[EAM (force field)] FeCu (space group P4/mmm) (remark: doubtful: it relaxed to a cell whose proportions differ from the given one's by over 8%): bulk modulus B0 = 124 GPa
[SevenNet-0 (machine-learned potential)] InGa₃As₃Sb (space group Amm2): bulk modulus B0 = 48 GPa